DFT results

PBEsol ΔSCF on r2SCAN+rVV10 geometries run on bare Mo(110), surface Mo atom (bonded to 10 Mo, and to Hf of the adsorbate; 0.1 Å below the adsorbate-free surface's top heavy atom) beside intact adsorbed Hf(OMe)4, coverage 0.89 per nm² (remark: its lab check passed, but had no case like this) finished: Mo 3d5/2 core-electron binding energy (CEBE) from E_F on a scale anchored to one measured line = 227.41 eV, Mo 3d5/2 core-level shift with respect to the substrate line = -0.49 eV
r2SCAN ΔSCF on r2SCAN+rVV10 geometries run on silanol-terminated SiO2 (α-cristobalite, (101) face) with 4.9 single ≡Si–OH sites per nm², Mo atom (in C4H13MoN2; bonded to H and 2 N, and to O of the surface) of the adsorbed product of the step O-Mo(NMe2)3* → O-MoH(NMe2)2* + MeN=CH2 (earlier: Mo(NMe2)4 binds at O-H and loses NMe2 as HNMe2), at a coverage of 0.61/nm² (remark: its lab check passed, but had no case like this; not fully relaxed in its magnetic state; its calibration, in a metal, may not carry over; the product may have lower forms; less sure for a transition metal in a compound) finished: Mo 3d5/2 core-electron binding energy (CEBE) from the adsorbate-free substrate's vacuum level on a scale anchored to one measured line = 234.99 eV
PBEsol ΔSCF on r2SCAN+rVV10 geometries run on clean Co(0001), Mo atom (in Cl2MoO; bonded to O and 2 Cl, and to 2 Co of the surface) of the adsorbed product of the step MoO2Cl2 → MoOCl2* + O*, at a coverage of 1.19/nm² (remark: its lab check passed, but had no case like this; its calibration, in a metal, may not carry over; the product may have lower forms; about the mean of a spin-split line; less sure for a transition metal in a compound) finished: Mo 3d5/2 core-electron binding energy (CEBE) from E_F on a scale anchored to one measured line = 228.88 eV
HSE06 ΔSCF on r2SCAN+rVV10 geometries run on bare monoclinic-phase HfO2 (-111) substrate, Mo atom (in ClMoO2; bonded to 2 O and Cl, and to 2 O of the surface) of the adsorbed product of the step MoO2Cl2 → MoO2Cl* + Cl*, at a coverage of 0.76/nm² (remark: its lab check passed, but had no case like this; its calibration, in a metal, may not carry over; the product may have lower forms; less sure, as electrons probably drifted into a level that the hole pulls down; functionals disagree widely; less sure for a transition metal in a compound) finished: Mo 3d5/2 core-electron binding energy (CEBE) from the adsorbate-free substrate's vacuum level on a scale anchored to one measured line = 239.03 eV
PBEsol ΔSCF on r2SCAN geometries run on amorphous Al2O3 between Mo(110) electrodes with 6.2 more O per nm², mean line of the regular Mo atoms inside the electrode in a stack (remark: one small model of the interface; the stack has a lower, rebuilt form) finished: BE(Mo 3d5/2) from the Fermi level after calibration against a single measured line = 228.13 eV